Calculated properties

Calculations on tetragonal KAgGa2S4 (I-42m) with PET-MAD-S 1.6 (machine-learned potential) yield an atomic volume of 24 Å³ per atom.
Calculations on monoclinic InGaAlSb3 (Cc) with MACE-MPA-0 (machine-learned potential) yield an atomic volume of 32 Å³ per atom.
With GGA-PBEsol, we obtain for Zn6SeTe3S2 (C2) an atomic volume of 20 Å³ per atom.
With r²SCAN, we obtain for trigonal Rh3As2 (P-3m1) an atomic volume of 16 Å³ per atom.